Crystal & System & Functional & Remark & Result \\
\hline
NH3(ads) → NH2(ads) + H(ads) on Ru(0001) at a PhEt precoverage of 1.3 nm⁻² & 1.59 nm² cell, PhEt: ethylbenzene & harmonic transition-state theory on r2SCAN+rVV10//rev-vdW-DF2 & the same calculation in rev-vdW-DF2 missed its lab check on clean surfaces' barriers & log10(kf/s⁻¹) at 200 °C 0.3; log10(kf/s⁻¹) at 300 °C 2.5; log10(kf/s⁻¹) at 400 °C 4.1; log₁₀(k_−1/s⁻¹), reverse step, per site with θ = 1 for each reacting adsorbate, T = 300 °C 0.2; log10 of the reactive sticking coefficient at 300 °C, neglecting site blocking by the layer -4.1 \\
CHOH(ads) → CH(ads) + OH(ads) on Mo(111) & - & harmonic transition-state theory on r2SCAN+rVV10//rev-vdW-DF2 & the same calculation in rev-vdW-DF2 missed its lab check on barriers & log10(kf/s⁻¹) at 200 °C 11.1; log10(kf/s⁻¹) at 300 °C 11.5; log10(kf/s⁻¹) at 400 °C 11.9; log₁₀(k_−1/s⁻¹), reverse step, per site with θ = 1 for each reacting adsorbate, T = 300 °C -6.0 \\
Al(CH3)3Cl(a) + Rh(CO)2(a) → Al(CH3)2Cl(a) + Rh(CH3)(CO)2(a) on a Rh(111) surface & - & harmonic transition-state theory on rev-vdW-DF2 & this method missed its lab check on barriers; a pose with a barely broken bond is lower; the barrier may be too low, as DFT didn't follow the whole path; only an estimate, as no saddle converged & log10 k_fwd (s⁻¹ per site, unit coverages) at 200 °C 10.3; log10 k_fwd (s⁻¹ per site, unit coverages) at 300 °C 10.7; log10 k_fwd (s⁻¹ per site, unit coverages) at 400 °C 11.0 \\
reaction SiI* + H* → HI* + Si* on Si-terminated hexagonal MoSi2(10-11) & - & harmonic transition-state theory on optB88-vdW//rev-vdW-DF2 & the same calculation in rev-vdW-DF2 missed its lab check on barriers; no saddle was found on the path & log10 k_fwd (s⁻¹ per site, unit coverages) at 200 °C -2.9; log10 k_fwd (s⁻¹ per site, unit coverages) at 300 °C 0.2; log10 k_fwd (s⁻¹ per site, unit coverages) at 400 °C 2.4; log₁₀(k_−1/s⁻¹), reverse step, per site with θ = 1 for each reacting adsorbate, T = 300 °C 10.7 \\
NH_ads → H_ads + N_ads on the (211) surface of iridium & - & harmonic transition-state theory on r2SCAN+rVV10//rev-vdW-DF2 & the same calculation in rev-vdW-DF2 missed its lab check on barriers & log10(kf/s⁻¹) at 200 °C 2.4; log10(kf/s⁻¹) at 300 °C 4.2; log10(kf/s⁻¹) at 400 °C 5.5; log₁₀(k_−1/s⁻¹), reverse step, per site with θ = 1 for each reacting adsorbate, T = 300 °C 1.3 \\
reaction cyclo[CH2CH2CH2CHCHCH]* → chd* + H* on Ru/Si-terminated CsCl-type RuSi(110) & chd: 1,3-cyclohexadiene & harmonic transition-state theory on optB88-vdW//rev-vdW-DF2 & the same calculation in rev-vdW-DF2 missed its lab check on barriers & log10(kf/s⁻¹) at 200 °C 5.1; log10(kf/s⁻¹) at 300 °C 6.5; log10(kf/s⁻¹) at 400 °C 7.5; log₁₀(k_−1/s⁻¹), reverse step, per site with θ = 1 for each reacting adsorbate, T = 300 °C 5.7 \\
CH3CH2CH2CH* → CH3CH2CH2C* + H* on C49 TiSi2(021) (Si-terminated, a < c < b setting) & - & harmonic transition-state theory on optB88-vdW//rev-vdW-DF2 & the same calculation in rev-vdW-DF2 missed its lab check on barriers & log10(kf/s⁻¹) at 200 °C 6.6; log10(kf/s⁻¹) at 300 °C 7.7; log10(kf/s⁻¹) at 400 °C 8.5; log₁₀(k_−1/s⁻¹), reverse step, per site with θ = 1 for each reacting adsorbate, T = 300 °C 4.3 \\
CHCHCHC* dissociation to CCHCHC* + H* on the NiAl(110) surface exposing both Al and Ni & - & harmonic transition-state theory on optB88-vdW//rev-vdW-DF2 & the same calculation in rev-vdW-DF2 missed its lab check on barriers & log10(kf/s⁻¹) at 200 °C 5.5; log10(kf/s⁻¹) at 300 °C 6.9; log10(kf/s⁻¹) at 400 °C 7.9; log₁₀(k_−1/s⁻¹), reverse step, per site with θ = 1 for each reacting adsorbate, T = 300 °C 9.0 \\
TiI3(ads) → TiI2(ads) + I(ads) on Al-terminated Al3Ti(110) & - & harmonic transition-state theory on RPBE//rev-vdW-DF2 & - & log10(kf/s⁻¹) at 200 °C 9.9; log10(kf/s⁻¹) at 300 °C 10.3; log10(kf/s⁻¹) at 400 °C 10.6; log₁₀(k_−1/s⁻¹), reverse step, per site with θ = 1 for each reacting adsorbate, T = 300 °C 10.3 \\
reaction Ti(NH3)(Cp)* → Ti(NH2)(Cp)* + H* on N/Ti-terminated TiN(100) & - & harmonic transition-state theory on RPBE//rev-vdW-DF2 & - & log10(kf/s⁻¹) at 200 °C 8.7; log10(kf/s⁻¹) at 300 °C 9.3; log10(kf/s⁻¹) at 400 °C 9.7; log₁₀(k_−1/s⁻¹), reverse step, per site with θ = 1 for each reacting adsorbate, T = 300 °C 2.0 \\
reaction Al(CH3CH(CH3)O)(CH3)* → Al(CH3CH(CH3)O)* + CH3* on Al-terminated γ-TiAl(110) & - & harmonic transition-state theory on rev-vdW-DF2 & this method missed its lab check on barriers & log10(kf/s⁻¹) at 200 °C 2.9; log10(kf/s⁻¹) at 300 °C 4.6; log10(kf/s⁻¹) at 400 °C 5.8; log₁₀(k_−1/s⁻¹), reverse step, per site with θ = 1 for each reacting adsorbate, T = 300 °C 11.2 \\
step in which adsorbed Al(CH3)3I and adsorbed TaI4 react to give adsorbed Al(CH3)2I and adsorbed Ta(CH3)I4 on Al-terminated Al3Ta(110) & - & harmonic transition-state theory on RPBE//rev-vdW-DF2 & only an estimate, as no saddle converged; further bonds break past the saddle & log10 k_fwd (s⁻¹ per site, unit coverages) at 200 °C -4.4; log10 k_fwd (s⁻¹ per site, unit coverages) at 300 °C -1.5; log10 k_fwd (s⁻¹ per site, unit coverages) at 400 °C 0.4; log₁₀(k_−1/s⁻¹), reverse step, per site with θ = 1 for each reacting adsorbate, T = 300 °C 5.9 \\
surface dissociation of adsorbed I2 to 2 adsorbed I atoms on the silicon-terminated (10-12) facet of NbSi2 & - & harmonic transition-state theory on optB88-vdW//rev-vdW-DF2 & the same calculation in rev-vdW-DF2 missed its lab check on barriers; the saddle is mainly another motion than the bond's breaking & log10(kf/s⁻¹) at 200 °C 11.9; log10(kf/s⁻¹) at 300 °C 11.9; log10(kf/s⁻¹) at 400 °C 11.9; log₁₀(k_−1/s⁻¹), reverse step, per site with θ = 1 for each reacting adsorbate, T = 300 °C -10.2; log10 of the probability of reaction per surface impingement from the gas at 300 °C 0.0 \\